Computed values

Compound, Space group, Method, Formation energy [eV/atom]
La3PTe2, Immm, r2SCAN+rVV10, -1.87
Ga4Ir2Mn, R-3m, r2SCAN, -0.50
Zn2Pd3Ba, P6/mmm, r2SCAN, -0.66
LaY2ScSb4, P2/m, r2SCAN+rVV10, -1.32
Pd5Mg2Si3, Cmc21, r2SCAN, -0.62
Pt2Co2V, Cmcm, r2SCAN, -0.31
InSr2Ge2, P4/mbm, r2SCAN, -0.59
C24H16HgMn2N4S6Sb2, P-1, r2SCAN+rVV10, -0.10
AlCu2La2, P4/mbm, r2SCAN, -0.26
Pt7Rh5, P-1, r2SCAN, -0.02
Rh2Sr2Si, C2/c, r2SCAN, -0.64
La2AsIBr, P3m1, r2SCAN+rVV10, -1.93
CdBa2O2Br2, C2/m, r2SCAN+rVV10, -2.34
YbRb3F6, P21/c, r2SCAN, -3.44
YSc3Ir2, Pmc21, r2SCAN, -0.83
Y4Bi3P, Cmmm, r2SCAN+rVV10, -1.27
Rb4Sm3BiS8, R-3m, r2SCAN+rVV10, -1.85
CeTl3I7, Cm, r2SCAN+rVV10, -0.95
FeAgSi2O6, C2/c, r2SCAN+U, -2.31
Ir2Ni8Cr, C2/m, r2SCAN, 0.03
PaCs2Cl2F4, C2/m, r2SCAN+rVV10, -3.29
VSnCuS4, Imma, r2SCAN, -0.77
Rb2(C6HO4Cl2)2(C6H2O4Cl2)·6H2O, P-1, r2SCAN+rVV10, -0.78
Sn4Mg4Ca3, Immm, r2SCAN, -0.56